Q: What does G0W0@ωB97X-D3(BJ)//ωB97X-D3(BJ) give for gaseous Hf(OMe)4(thf) (name: tetramethoxo(tetrahydrofuran)hafnium) (remark: not checked against measurements)?
A: The electron binding energy of occupied level 19, numbered downward from the highest with degenerate levels taken together is 19.9 eV, the electron binding energy of occupied level 20, numbered downward from the highest with degenerate levels taken together is 20.3 eV, the electron binding energy of occupied level 21, numbered downward from the highest with degenerate levels taken together is 21.4 eV, the electron binding energy of occupied level 22, numbered downward from the highest with degenerate levels taken together is 24.1 eV, the electron binding energy of occupied level 23, numbered downward from the highest with degenerate levels taken together is 25.1 eV and the electron binding energy of occupied level 24, numbered downward from the highest with degenerate levels taken together is 29.4 eV.

Task: estimate the G0W0@ωB97X-D3(BJ)//ωB97X-D3(BJ) result for gaseous Mo(cod)(CO)2 (name: dicarbonyl(1,5-cyclooctadiene)molybdenum) (remark: not checked against measurements).
Answer: electron binding energy of occupied level 19, numbered downward from the highest with degenerate levels taken together 17.6 eV, electron binding energy of occupied level 20, numbered downward from the highest with degenerate levels taken together 18.3 eV, electron binding energy of occupied level 21, numbered downward from the highest with degenerate levels taken together 19.6 eV, electron binding energy of occupied level 22, numbered downward from the highest with degenerate levels taken together 21.6 eV, electron binding energy of occupied level 23, numbered downward from the highest with degenerate levels taken together 22.1 eV and electron binding energy of occupied level 24, numbered downward from the highest with degenerate levels taken together 24.4 eV